Calculated properties

formula, symmetry, case, functional, remark, result
Ba₃In₂As₂P₂, Cm, -, HSE06, -, ΔE_mix vs. C2/m Ba₃In₂As₄ and C2/m Ba₃In₂P₄ 2.426 meV/atom
(100)-oriented BaCoNiP₂ surface, I4̄m2, thickness t = 7.6 Å, r2SCAN, -, mean nearest-neighbour distance 2.375 Å; z_max − z_min of the slab's atomic positions 6.072 Å; minimum atomic pair distance r_min 2.104 Å
FePd₆Zn₅, C2/m, -, PBEsol, -, polycrystalline longitudinal sound velocity 4.958 km s⁻¹; transverse acoustic velocity vT in polycrystalline form 2.456 km s⁻¹; elastic Debye temperature θD 343.2 K
(110)-oriented AuInSb surface, F4̄3m, thickness t = 7.1 Å, r2SCAN+SOC, doubtful, N(E) within ~0.2 eV of EF 0.425 states/eV per atom
Hf2Zr3C2N3, I4/mmm, "(110) surface, 6.9 Å film", HSE12s, -, N(E) within ~0.2 eV of EF 0.183 states/eV per atom
Ca6IrAg5, Cmmm, -, MACE-MPA-0 (machine-learned potential), -, K0 37 GPa
LaAgMo2O8, I-4, "W substituting for Mo (site 1 of 2), 10% W", r2SCAN+rVV10, -, calculated largest energy gap near the Fermi level 2.760 eV; calculated energy gap between occupied and unoccupied states 2.760 eV
Ca₂Ir₃Si, R3̄m, "neutral H interstitial, 24 atoms per supercell", HSE06, -, N(E) within ~0.4 eV of EF 0.389 states/eV per atom
NaHClBr, Cm, -, r2SCAN, -, minimum atomic pair distance r_min 1.421 Å
Sr₄Sb₂N, I4/mmm, -, PET-OMat-S (machine-learned potential), -, G_VRH 18.66 GPa; VRH Young's modulus 48.19 GPa; elastic stiffness coefficient c11 61.17 GPa; elastic stiffness coefficient c12 26.87 GPa; elastic stiffness coefficient c13 25.46 GPa; elastic stiffness coefficient c33 68.10 GPa
Li₂TlCl₃, -, "(010) surface slab, approximately 8 Å thick, indexed in the unit cell of the ordered structure", optB88-vdW, -, electron affinity 3.17 eV
ZrNbSn, I4/mmm, -, r2SCAN, -, unit cell dimension a 4.045 Å; lattice constant c 15.57 Å; density 7.895 g/cm3; mean nearest-neighbour distance 2.898 Å; minimum atomic pair distance r_min 2.860 Å
Y4Ge2N, I4/mmm, "(001) surface, 22.6 Å film", HSE06, doubtful: it includes the strain energy of another functional's geometry, surface energy γ 0.87 J/m2
V₆IrGa, Pm3̄, -, HSEsol, -, N(E) within ~0.4 eV of EF 0.644 states/eV per atom
CaHgSn, -, "(101̄0) surface slab, t ≈ 8 Å, outermost Hg atoms replaced with Ag", r2SCAN, -, vacuum work function 4.38 eV
Na₂NiSnO₄, P2/m, -, r2SCANh, -, calculated largest energy gap near the Fermi level 2.935 eV; calculated energy gap between occupied and unoccupied states 2.935 eV; maximum site-projected spin moment 1.698 μB